First-principles data

When an adatom of Si on free-standing monolayer 1T-HfS2 is calculated with dielectric-dependent range-separated hybrid r²SCAN, the ground-state charge for electron chemical potential at midgap is 2 e, the maximum stable defect charge q_max is 2 e and the most negative stable charge state is -1 e.